We ran HSE06+D3(BJ) on a selenium vacancy close to the a-Al₂O₃/ML-WSe₂ interface (1.5 Å into the monolayer WSe2 from interface 2, at a site bonded to 3 W) (remark: one site in one model) and found that its net spin magnetic moment in charge state -1 is 1 μ_B, its nearest W–W spacing across the vacancy for q = -1 is 3.04 Å and its Hirshfeld spin population of the most spin-polarized atom, W, charge state -1 is 0.48 μ_B.